| Compound | Symmetry | Case | Functional | Remark | Result |
|---|---|---|---|---|---|
| hexagonal GaN | - | arsenic-zinc pair (AsN–ZnGa), ground-state configuration in each charge state | HSE06 | not checked against measurements | relaxation volume in charge state -1 with the Fermi level at the valence band maximum 18.3 Å^3; defect relaxation volume in charge state -1 at E_F = E_CBM 12.2 Å^3; dE_f/dε_∥ ((001) biaxial strain, tension positive, charge state -1, E_F = E_VBM) -311 meV/%; rate of change of the formation energy with uniaxial-stress tensile strain along [100], q = -1, Fermi energy at the valence band edge, lowest value over orientations -110 meV/%; formation energy change per unit tensile strain under [100] uniaxial stress, highest value over orientations, q = -1, E_F at the valence band maximum -104 meV/% |
| 4H-SiC | P63mc | F on C's site next to vanadium (V, which isn't a vacancy) on Si's site, in its lowest form at each charge | r²SCAN | not checked against measurements | V_rel (q = 0) 9.3 Å^3; slope of the defect formation energy versus biaxial strain in the (001) plane (tensile positive) for charge state 0 -70 meV/%; lowest slope of formation energy vs. tensile strain among defect orientations, uniaxial stress along [100], charge 0 -70 meV/%; highest slope of formation energy vs. tensile strain among defect orientations, uniaxial stress along [100], charge 0 56 meV/% |
| wurtzite AlN | - | beryllium-magnesium pair (BeAl–MgAl), ground-state configuration in each charge state | HSE06 | the pair may not be bound; not checked against measurements | relaxation volume in charge state -2 with the Fermi level at the valence band maximum 1.6 Å^3; defect relaxation volume in charge state -2 at E_F = E_CBM -12.4 Å^3; dE_f/dε_∥ ((001) biaxial strain, tension positive, charge state -2, E_F = E_VBM) -261 meV/%; rate of change of the formation energy with uniaxial-stress tensile strain along [100], q = -2, Fermi energy at the valence band edge, lowest value over orientations -95 meV/%; formation energy change per unit tensile strain under [100] uniaxial stress, highest value over orientations, q = -2, E_F at the valence band maximum -90 meV/% |
| monoclinic HfO2 | P21/c | fluorine-scandium pair (FO–ScHf), ground-state configuration in each charge state | HSEsol | not checked against measurements | V_rel (q = 0) 0.3 Å^3; slope of the defect formation energy versus biaxial strain in the (001) plane (tensile positive) for charge state 0 8 meV/%; strain derivative of the defect formation energy under uniaxial tension along [100], charge state 0 -10 meV/% |
| wurtzite ZnO | P63mc | copper-sodium pair (CuZn–NaZn), ground-state configuration in each charge state | DD-r²SCAN | not checked against measurements | relaxation volume in charge state -1 with the Fermi level at the valence band maximum 4.2 Å^3; defect relaxation volume in charge state -1 at E_F = E_CBM 1.7 Å^3; dE_f/dε_∥ ((001) biaxial strain, tension positive, charge state -1, E_F = E_VBM) -49 meV/%; rate of change of the formation energy with uniaxial-stress tensile strain along [100], q = -1, Fermi energy at the valence band edge, lowest value over orientations -20 meV/%; formation energy change per unit tensile strain under [100] uniaxial stress, highest value over orientations, q = -1, E_F at the valence band maximum -10 meV/% |
| alpha-Al2O3 | R-3c | lanthanum-zirconium pair (LaAl–ZrAl), ground-state configuration in each charge state | HSE06 | not checked against measurements | relaxation volume in charge state -1 with the Fermi level at the valence band maximum 33.8 Å^3; defect relaxation volume in charge state -1 at E_F = E_CBM 25.6 Å^3 |
| alpha-quartz SiO2 | - | gallium-gallium pair (GaSi–GaSi), ground-state configuration in each charge state | r²SCAN | not checked against measurements | relaxation volume in charge state -1 with the Fermi level at the valence band maximum 17.4 Å^3; defect relaxation volume in charge state -1 at E_F = E_CBM 2.5 Å^3 |